Calculated properties

Task: estimate the r2SCAN+D4 result for (Se6)(NH3)2 (space group P-1).
Answer: ρ 3.31 g/cc and energy relative to competing phases 69 meV per atom

Task: estimate the r²SCAN result for CsZn4SbAs2 (space group No. 123).
Answer: ρ 5.59 g/cc, energy relative to competing phases 15 meV per atom, cohesive energy Ec 2.19 eV/atom and electronic density of states at the Fermi level N(EF) 0.03 per eV per atom